Calculated properties

formula; symmetry; case; functional; wavenumber of the lowest-lying optical phonon at the Brillouin zone centre (negative if imaginary) [cm⁻¹]
Co4Si; I4/m; -1% uniaxial strain along [001]; DFT (PBEsol); 193.2